Computed values

Formula & Symmetry & Functional & Result \\
\hline
Pb3HgSe2Te2 & R-3m & PET-OMAD-S (machine-learned potential) & frequency of the lowest Γ-point optical mode (negative values denote imaginary frequencies) 35.93 cm^-1 \\
silver tantalum selenide (Ag$_3$TaSe$_4$) & No. 215 & GGA-PBEsol & frequency of the lowest Γ-point optical mode (negative values denote imaginary frequencies) 41.72 cm^-1; average ε$_∞$ 5.759; average lattice thermal conductivity at 300 K 2.966 W/(m K); isotopically pure lattice thermal conductivity κ$_{pure}$ at 300 K, averaged over x, y and z 2.986 W/(m K); n$_∞$ (orientational average) 2.400; refractive index difference n$_e$ − n$_o$ 0.000 \\